Calculated properties

r2SCAN+rVV10 gives rock salt Al0.75Sc0.25N with In on 4.17% of the cation sites (stress-free, one quasi-random Al34Sc12In2N48 cell) an effective CN of N of 5.8 and a d_mean(N), bond length of 2.088 Å. LC-ωPBE-D3(BJ)/SMD//B3LYP-D4 predicts that the aqueous reaction HF + SiH3(OH) → SiH3F + H2O (undissociated molecules at 1 mol/L in pure water, no explicit solvent) (remark: checked against only a few measurements; the continuum hydrates HF too weakly) has a reaction free energy at 25 °C of -31.3 kJ mol⁻¹.